cubic Al-Sc compound Al3Sc in Pm-3m, coherent (111) twin boundary, 3% compressive strain normal to the plane, including the work done against the constant normal stress; RPBE on r2SCAN geometries (remark: not checked against measurements); planar fault energy 31.2 mJ/m²
I2 stacking fault on (0001) in a random wurtzite Al0.833B0.167N alloy, no solute redistribution; HSE06 on r2SCAN geometries (remark: the same calculation in r2SCAN missed its lab check); fault energy per unit area 213 mJ/m²
cubic GaAs (gallium arsenide) in F-43m, coherent (111) twin boundary, rotation twin, stretched 3% perpendicular to the twin plane, work against the corresponding constant stress counted; PBEsol on r2SCAN geometries (remark: not checked against measurements); planar fault energy 17.8 mJ/m²
intrinsic fault in the (111) stacking of a random fcc Al0.917Zn0.083 alloy, no solute redistribution; PBEsol on r2SCAN geometries (remark: the same calculation in r2SCAN missed its lab check); fault energy per unit area 146 mJ/m²
cubic AlN (aluminum nitride) in F-43m, extrinsic (extra-plane) stacking fault on (111); LDA on r2SCAN geometries (remark: not checked against measurements); planar fault energy -159 mJ/m²
cubic GaSb (gallium antimonide) in F-43m, APB on (110), ε∥ = −2% (biaxial, in-plane, tension positive); r2SCAN (remark: not checked against measurements); planar fault energy 211 mJ/m²
cubic AlP (aluminum phosphide) in F-43m, APB on (112), translation state displaced in-plane from the ideal structure, arithmetic mean of two crystallographically distinct boundaries; PBEsol on r2SCAN geometries (remark: not checked against measurements; the two boundaries charge each other, so it depends on their spacing); planar fault energy 1303 mJ/m²
hexagonal Hf in P63/mmc, I2-type BSF on (0001); PBEsol on r2SCAN geometries (remark: not checked against measurements); planar fault energy 326 mJ/m²
cubic InP (indium phosphide) in F-43m, APB on (110), after in-plane rigid-body translation from the ideal structure, 3% compressive strain normal to the plane, including work against the constant stress; r2SCAN (remark: not checked against measurements); planar fault energy 476 mJ/m²
InAs in P63mc, inversion domain boundary of Holt's type on (10-10), after sliding sideways from the ideal structure; PBEsol on r2SCAN geometries (remark: not checked against measurements); planar fault energy 352 mJ/m²
cubic Ir-Ta compound Ir3Ta in Pm-3m, CSF on the (111) plane, fault vector 1/6[11-2]; r2SCAN (remark: this method missed its lab check); planar fault energy 908 mJ/m²
cubic Ir in Fm-3m, hexagonal stacking inclusion, four layers thick, on (111), for the pair of bounding faces; RPBE on r2SCAN geometries (remark: not checked against measurements); planar fault energy 761 mJ/m²